First-principles data

compound, space group, theory, shear modulus [GPa], Young's modulus [GPa], Poisson ratio, density [g/cm³], hydrostatic bulk modulus [GPa], universal anisotropy index, experiment
tetragonal Ti2RhAu, "P4/mmm, #123", r²SCAN, 58.1, 157, 0.35, 10.4, 172, 0.44, -
tetragonal Sr3Ca4Mg, "P4/mmm, #123", r²SCAN, 8.8, 22.5, 0.27, 2.06, 16.3, 1.1, -
monoclinic EuCl3, "P2_1/m, #11", r²SCAN+rVV10, 19.4, 49.7, 0.28, 4.37, 37.1, 0.61, "EuCl3 (hexagonal, P63/m): density = 4.414 g/cm³ (298 K, X-ray density)"
orthorhombic YMgSi3, "Cmcm, #63", r²SCAN, 28.0, 75.1, 0.34, 3.44, 76.1, 1.9, -
orthorhombic LaRh2Si, "Cmcm, #63", r²SCAN, 50.2, 134, 0.34, 8.22, 139, 0.34, -
Mg6PtAg2, P-3m1, r²SCAN, 27.0, 70.6, 0.31, 5.52, 60.4, 2.8, -
orthorhombic MgZrIn, "Amm2, #38", r²SCAN, 52.0, 128, 0.23, 5.85, 77.6, 0.57, -
cubic BaB6, "Pm-3m, #221", r²SCAN, 139, 319, 0.15, 4.32, 150, 0.28, "Young's modulus = 385.4 GPa (293 K), density = 4.32 g/cm³ (given as specific gravity)"
Sr2Pd6Si, R-3m, r²SCAN, 31.0, 84.8, 0.37, 8.37, 107, 0.35, -
rhombohedral MnCrTe3, "R-3, #148", r²SCAN+rVV10, 23.9, 62.9, 0.32, 6.32, 56.6, 0.29, -
Rb2Cd(SeO3)2, R-3m, r²SCAN, 22.5, 58.5, 0.30, 4.73, 47.3, 0.89, -
D023-ZrGa3, -, r²SCAN, 76.3, 185, 0.21, 7.32, 107, 0.05, -